DFT results

SevenNet-l3i5 (machine-learned potential) gives the (110) face of NbVO4 (space group C2/m, monoclinic) (7.3 Å thick film) a specific surface energy of 0.60 J/m^2. HISS predicts that the (010) face of TiMn2Se4 (space group Cm, monoclinic) (3.5 Å thick film) (remark: doubtful: it includes the strain energy of another functional's geometry) has a specific surface energy of 0.11 J/m^2. SevenNet-0 (machine-learned potential) predicts that the (11-20) face of SnAgSc (space group P-6m2, hexagonal) (9.3 Å thick film) has a specific surface energy of 0.91 J/m^2. TM gives the (10-10) face of Ni3Sr2 (space group P-3m1, trigonal) (7.0 Å thick film) (remark: doubtful: it includes the strain energy of another functional's geometry) a specific surface energy of 1.30 J/m^2. SevenNet-l3i5 (machine-learned potential) gives the (11-20) face of Ni3Pt2Co2 (space group R3m, rhombohedral) (5.2 Å thick film) a specific surface energy of 2.03 J/m^2. hybrid DFT (HSE06) predicts that the (001) surface of Mg5Ga2 (space group C2/c) (4.5 Å film) (remark: doubtful: it includes the strain energy of another functional's geometry) has a specific surface energy of 0.73 J/m^2. PET-OMat-S (machine-learned potential) gives the (001) face of TaTi2Si6 (space group C222, orthorhombic) (19.6 Å thick film) a specific surface energy of 1.63 J/m^2. DFT-LDA gives the (110) surface of Ca3Zn2Ga (space group P4/mmm) (7.6 Å film) (remark: doubtful: it includes the strain energy of another functional's geometry) a specific surface energy of 0.99 J/m^2. SG4 predicts that the (10-10) face of Al3PtHf3Ge2 (space group P-62m, hexagonal) (5.9 Å thick film) (remark: doubtful: it includes the strain energy of another functional's geometry) has a specific surface energy of 1.63 J/m^2. DFT (PBEsol) predicts that the (11-20) face of ZrSrPI (space group R3m, rhombohedral) (4.0 Å thick film) has a specific surface energy of 0.75 J/m^2. SevenNet-0 (machine-learned potential) predicts that the (100) face of AgCs3F4 (space group Immm, orthorhombic) (8.1 Å thick film) has a specific surface energy of 0.19 J/m^2. r2SCAN+rVV10 gives the (001) surface of MnTiF6 (space group Fm-3m) (4.0 Å film) a specific surface energy of 0.44 J/m^2.